Calculated properties

formula  space group  case  theory  remark  result
second TS of aqueous Sc–O bond scission by the HF/H3O⁺ pair in Sc(OH)2(H2O)-OSc(OH)2(H2O) (a molecular model of Sc2O3)  -  3 further explicit waters, etchant at 1 mol/L, its parts already together, a path on which the metal first binds the new group; at this point: Sc-O breaks  ωB97M-V/SMD//B3LYP-D4  -  Sc-O Wiberg bond order (bond to the leaving group) 0.05; q_IAO(central Sc) 1.50 e; IAO atomic charge on the departing O atom -0.87 e
reaction Co(CH2CHCH2)(CO)3(g) + 4 SiH2I2(g) → CoSi2(s) + 2 SiI4(g) + CH3CHCH2(g) + 3 CO(g) + 7/2 H2(g)  -  -  optB88-vdW//rev-vdW-DF2  this method missed its lab check, putting depositions too far uphill  electronic energy change of the reaction, ΔE 0.48 eV; Gibbs free energy change at 200 °C for gaseous reactants and products each at 1 bar -2.11 eV; Gibbs free energy change at 300 °C for gaseous reactants and products each at 1 bar -2.61 eV; Gibbs free energy change at 400 °C for gaseous reactants and products each at 1 bar -3.10 eV
H loss from Si3H8* to give SiH3SiH2SiH2* and H* on the Si-terminated (10-11) facet of hexagonal-phase MoSi2  -  -  harmonic transition-state theory on rev-vdW-DF2  this method missed its lab check on barriers; a bond is so stretched that an adsorbate may be little more than its pieces; the saddle has no imaginary mode on a rigid slab; the saddle is mainly another motion than the bond's breaking  log₁₀(k_−1/s⁻¹), reverse step, per site with θ = 1 for each reacting adsorbate, T = 300 °C 0.4
elementary step CHC* + * → C2* + H* on Al3Ti(110) with Al termination  -  -  optB88-vdW//rev-vdW-DF2  not checked against measurements  energy change of the surface reaction, each species adsorbed on its own 0.47 eV
neutral Al atom interacting with a neutral Se atom in vacuum  -  lowest electronic state found, classical scattering, repulsive part of the potential, vs. center-of-mass energy  scalar-relativistic LDA  not checked against measurements; the basis may hold a barely bound electron too tightly  momentum-transport cross section for collisions at 1000 eV 0.946 Å²; momentum-transport cross section for collisions at 3000 eV 0.434 Å²
reaction Ru(acac)* → Ru(CH3C(O)CHC(CH2)O)* + H* on Ru(10-15)  -  acac: acetylacetonate  optB88-vdW//rev-vdW-DF2  this method puts whole depositions too far uphill  energy change of the surface reaction, each species adsorbed on its own -0.63 eV
gaseous SiHI2OCHO  -  -  ωB97X-D3(BJ)  -  net dipole moment 1.81 D
C  Fd-3m  tensile loading in the [211] direction, uniaxial stress state  r2SCAN  this method missed its lab check  tensile σ_ideal (first true-stress peak) 92.7 GPa; ideal strength normalized by Young's modulus 0.078
SiCl2I2* dissociation to SiClI2* and Cl* on C54-phase TiSi2(131) with mixed Si/Ti termination (indexed with a < b < c)  -  -  RPBE//rev-vdW-DF2  an adsorbate has partly split; it probably has a faster way to split  barrier height from the adsorbed reactant to the transition state 0.02 eV
free-standing ZrO2 slab (parent phase: polar orthorhombic Pca21, orientation: (011), cation layers: 8)  -  polar axis [001], coverage of 3 H2O per 38 Å² on each face, with 1 H⁺ per 38 Å² shifted from the positive face to the negative face  r2SCAN+rVV10  not checked against measurements  mean bond length ⟨d⟩ between H2O and its 1 cation neighbour on the face with positive bound charge 2.20 Å; average Bader charge q_B of H2O attached to 1 cation on the positively polarised face 0.00 e
polar Pca2_1 Hf0.5Zr0.5O2(001) slab between the (110) faces of two molybdenum electrodes shorted together  -  8 cation planes thick, ordered alloy, bcc Mo strained to fit the film, abrupt single-domain model, polarization counted from cubic fluorite, with W in place of all the outermost cations and 1 O added for each outermost cation at its top interface, polarized toward the top interface  r2SCAN+rVV10  not checked against measurements  polarisation perpendicular to the film for its central atomic structure at E = 0, relative to Fm-3m fluorite 54.0 μC/cm²; D (mid-film) 53.3 μC/cm²; out-of-plane strain at the film center relative to bulk with the same in-plane lattice parameters -0.1 %; mean out-of-plane polar cation–anion displacement δ_z in the bulk crystal 0.29 Å
the gas-phase ligand exchange Ru(MeCp)2 + AlH3 → RuH(MeCp) + AlH2(MeCp)  -  -  ωB97X-D3(BJ)  -  d(Ru–H) of the new bond in the first product 1.66 Å; Mayer bond order between the newly bonded Ru and H atoms in the first product 0.91; q_Ru (Hirshfeld, product 1) 0.28 e; Al-C distance (new bond, second product) 2.22 Å; Al-C Mayer BO (bond formed, product 2) 1.86; Hirshfeld partial charge q(Al) in the second product 0.39 e
argutite (GeO2)  -  vacancy on the germanium sublattice, charge -3, spin 1/2, about C1 symmetry, nucleus: O with 2 Ge at 1.77 to 1.78 Å, 2.79 Å from the atom with the most spin  PBEsol on HSE06 geometries  the sign means little, as η is near 1  e²qQ/h for ¹⁷O -6.17 MHz
O-vacancy defect in a-InGaZnO4 cooled at 3 K ps⁻¹  -  mean value over samples  HSE06 (relaxed in HSE06) + transition-state theory with r2SCAN prefactors  a learned potential made the glass; not checked against measurements  Arrhenius E_a of defect diffusivity D, charge +2, 100–400 °C 1.58 eV
diamond cubic Si  -  defect pair of interstitial fluorine and substitutional boron, charge 0, C1 but nearly Cs symmetry, atom: the defect's F, with 2 Si as neighbours  r2SCAN  -  angle between two F–Si bonds at the central fluorine atom 176 deg
amorphous SiO2 with 4.1 OH per nm²  -  reaction O-[C4H12NSi]* + WF6 → O-WF5* + [C4H12NSi]F at a full inhibitor layer of bis(dimethylamino)dimethylsilane (bound by SiMe2(NMe2)2 + H* → SiC4H12N* + C2H7N; 2.1 per nm²), less one molecule per cell,, 1.45 nm² cell, gas at 10 Pa  transition-state theory on rev-vdW-DF2//r2SCAN+rVV10  not checked against measurements; one patch of a glass that a learned potential made; the reference layer relaxed to a lower form; the slab has a lower form; with estimated vibrations  log10[k(400 °C)/s⁻¹] for the adsorbed precursor state reacting -4.0
amorphous In-Zn-O with In:Zn = 1:3  -  O atom (bonded to 2 In and 2 Zn; 3.28 Å from the defect) at an O vacancy (charge 0; the missing O was bonded to 1 In and 3 Zn; nearest metals Zn at 1.6 Å, Zn at 1.8 Å, In at 1.9 Å, Zn at 3.1 Å and Zn at 3.2 Å)  r2SCAN  such values missed their lab check; a learned potential made the glass; it may ionize in a larger cell  ¹⁷O quadrupolar coupling constant C_Q 2.77 MHz; electric field gradient asymmetry parameter 0.84
gas-phase reaction YCl2(NiPr2) → YCl2 + NiPr2  -  -  CCSD(T)//PBE0-D3(BJ)  not checked against measurements  BDE_298 389.2 kJ mol⁻¹
the gas-phase ion-pair formation e⁻ + SiI(OMe)3 → Si(OMe)3⁺ + I⁻ + e⁻  -  -  PBE0-D3(BJ)//ωB97X-D3(BJ)  not checked against measurements  thermodynamic threshold (T = 0 K) 6.77 eV
H2O2* dissociation to 2 OH* on Rh(111)  -  -  RPBE//rev-vdW-DF2  the saddle is mainly another motion than the bond's breaking  barrier height from the adsorbed reactant to the transition state 0.10 eV; TS energy vs. gas-phase reactant 0.03 eV
Si in place of one Ni atom 2.1 Å below the Al/Ni-terminated NiAl(110) surface  -  -  r2SCAN+rVV10 on rescaled rev-vdW-DF2 geometries  the same calculation in rev-vdW-DF2 missed its lab check on pure metals  formation energy of substitutional Si on the Ni site, referenced to solid Si and ferromagnetic solid Ni 1.63 eV; impurity segregation energy, E(this site) − E(same site type 4.2 Å deep) -0.59 eV
Sc substituting for Al at the coincidence interface of Al3Sc(111) with two sheets of graphene  -  a single antisite per 0.87 nm², commensurate at 3:16 surface unit cells, relative rotation 30°, graphene under 1.8% and 1.8% strain  r2SCAN+rVV10  the same calculation in r2SCAN missed its lab check; an idealized interface, with no sites tried inside the graphene  antisite-induced change in W_sep per atom, Rice–Wang thermodynamic model, antisite on the Al3Sc fracture surface (negative if embrittling) 0.57 eV; change in the ideal work of separation per unit area, antisite on the Al3Sc fracture surface 0.11 J/m^2
gas-phase reaction WF5(OiPr) → WF5 + OiPr  -  -  ωB97M(2)//PBE0-D3(BJ)  not checked against measurements  BDE_298 399.7 kJ mol⁻¹
the aqueous oxidation of the Ge-Ge bond of GeF3-GeH3 (a cluster model of germanium) by HO2⁻  -  3 further explicit waters, etchant at 1 mol/L, multistep oxidation  ωB97M-V/SMD//B3LYP-D4  this method missed its lab check; probably too high, as this functional overestimates saddles with a long O-O bond  electronic energy of the seventh transition state relative to the separated reactants (Ge-O forms, O-O breaks and H transfer) -37.5 kJ/mol
gaseous Nb(NtBu)(NEt2)2⁻  -  singlet, anion of: (tert-butylimido)bis(diethylamido)niobium  ωB97X-D3(BJ)  -  zero-point energy 10.966 eV
bare Cu(111)  -  reaction [I]* + Ru(EtCp)2 → EtCp* + [I]Ru(EtCp) (Ru(EtCp)2 = bis(ethylcyclopentadienyl)ruthenium) at a full inhibitor layer of iodoethane (bound by EtI → C2H5* + I*; 2.7 per nm²), 1.48 nm² cell  r2SCAN+rVV10  not checked against measurements  reaction energy to the fully separated products, referenced to the separated reactants 3.25 eV
first-order saddle point along the gas-phase silylation pathway from NbF5 + SiHCl3 to Nb(SiCl3)F4 + HF  -  S = 0 pathway  ωB97X-D3(BJ)  -  incipient H–F bond distance 1.12 Å; MBO of the forming H–F bond 0.49
gas-phase reaction AlH2(iBu) → AlH2 + iBu  -  -  a collision-limit estimate on PBE0-D3(BJ)  not checked against measurements  log₁₀ of the upper-bound high-pressure-limit rate coefficient in s⁻¹ at 200 °C -15.2; log₁₀ of the upper-bound high-pressure-limit rate coefficient in s⁻¹ at 300 °C -9.3; log₁₀ of the upper-bound high-pressure-limit rate coefficient in s⁻¹ at 400 °C -5.1
monoclinic HfO2  P21/c  Ru on Hf's site, charge -1, spin 1/2, about C1 symmetry, nucleus: Hf with 7 O at 2.04 to 2.24 Å, 3.15 Å from the atom with the most spin  DD-PBE0 on HSE06 geometries  hardly checked against measurements for such a metal; the isotropic part lacks core polarization  Hf-177 isotropic HFCC 17.8 MHz; b(¹⁷⁷Hf) in A∥ = a + 2b 0.55 MHz
exchange reaction TaI5(g) + AlCl3(g) → TaClI4(g) + AlCl2I(g)  -  -  ωB97X-D3(BJ)  -  entropy of reaction at 298 K and 1 bar 19.2 J/(mol K); zero-point energy difference (products minus reactants) 0.1 kJ mol⁻¹
gaseous SiFI3  -  name: fluorotriiodosilane  ωB97X-D3(BJ)  -  Si–F distance 1.590 Å; center–ligand internuclear distance R(Si–I) 2.391 Å; F–Si–I angle 108 deg; I–Si–I interatomic angle 111 deg
amorphous In-Ga-Zn oxide (In:Ga:Zn = 2:1:2)  -  In atom (bonded to 6 O; 2.87 Å from the defect) at interstitial H (charge +1; as a hydroxyl; nearest metals In at 2.5 Å, In at 2.7 Å, In at 2.8 Å, Zn at 2.8 Å and In at 2.9 Å)  LAK on r2SCAN geometries  such values missed their lab check, which had only other elements; a learned potential made the glass; includes a lasting rearrangement of the glass  C_Q(¹¹⁵In) 173 MHz